At the DFT (LDA) level, VAu$_{2}$AgSe$_{4}$ (P$\bar{4}$2m) (remark: doubtful: it includes the strain energy of another functional's geometry) shows a ΔE$_{mix}$ vs. P$\bar{4}$3m Au$_{3}$VSe$_{4}$ and P$\bar{4}$3m Ag$_{3}$VSe$_{4}$ of 0.201 meV atom⁻¹.